Sn2SiGe7C10 (C2, monoclinic) was studied in GGA-PBE, where its formation energy referenced to the I-4m2 phases of SnSi4C5 and SnGe4C5 equals 2.665 meV/atom.